Formula & System & Theory & Remark & Harmonic frequency [1/cm] \\
\hline
GaN (gallium nitride) & manganese–phosphorus complex (Mn$_{Ga}$–P$_{N}$), charge 0, C3v symmetry, local vibrational mode: the 2nd highest of 2, 2-fold degenerate, in a phonon gap & PBEsol at r2SCAN's lattice & its lab check passed, but had no case like this & 425 \\